At the r2SCAN+U+rVV10 level, RbMnFeCl6 (F-43m, No. 216) shows a cell volume per atom of 25.9 Å3/atom.